Crystal; System; Theory; Remark; Result
Si4O5N2/Si(001) interface; Si dangling bond (backed by three Si, a model of the Pb1 centre) near the interface, 1.0 Å into the Si from interface 2, total charge 0, reaction: among the atoms of Si-F + H2O, a step that breaks Si-F and Si-O and forms Si-O and Si-F; r2SCAN + transition-state theory with a kT/h prefactor; "one path at one site in one model; a more direct path may be much lower; not checked against measurements"; "log10 of the forward rate per second (at 125 °C) -18.2; log10 of the forward rate per second (at 400 °C) -5.3; log10 of the reverse rate per second (at 125 °C) -7.8; log10 of the reverse rate per second (at 400 °C) 0.9"
a regular In-O bond near the interface of amorphous SiO2 on amorphous InGaZnO4 (model 2); 0.4 Å into the amorphous SiO2 from interface 1, total charge 0, reaction: among the atoms of In-O + HCl, a step that breaks In-O, In-O and In-O and forms In-O, In-O, In-Cl and Zn-O; HISS + transition-state theory with a kT/h prefactor; "one path at one site in one model; a more direct path may be much lower; an end point may not be fully relaxed; may include a change elsewhere in the stack; more than one step, with one saddle converged; not checked against measurements"; "log10 of the forward rate per second (at 125 °C) 3.7; log10 of the forward rate per second (at 400 °C) 7.7"
regular Hf–O bond near the interface between amorphous In2O3 and amorphous HfO2 on top of it; 2.0 Å into the amorphous HfO2 from interface 1, total charge 0, reaction: among the atoms of Hf-O + HF, a step that breaks In-O, In-O, In-O, In-O, In-O, Hf-O, Hf-O, Hf-F, Hf-O, Hf-O and Hf-F and forms In-O, In-O, In-O, In-O, Hf-O, Hf-O, Hf-F, Hf-F, Hf-O and Hf-O; HISS + transition-state theory with a kT/h prefactor; "one path at one site in one model; a more direct path may be much lower; may include a change elsewhere in the stack; not checked against measurements"; "log10 of the forward rate per second (at 125 °C) -5.8; log10 of the forward rate per second (at 400 °C) 2.1; log10 of the reverse rate per second (at 125 °C) 2.7; log10 of the reverse rate per second (at 400 °C) 7.1"